Simulation summary

DFT-LDA predicts that BaSrHf2O6 (space group Fm-3m) (+1.6% biaxial strain in the (110) plane) has a calculated band gap of 3.39 eV.